DFT results

KRbAl2S4 (Pm) by rSCAN (remark: doubtful: it includes the strain energy of another functional's geometry) => alloy formation enthalpy from the Ama2 parent compounds RbAlS2 and KAlS2 0.495 meV per atom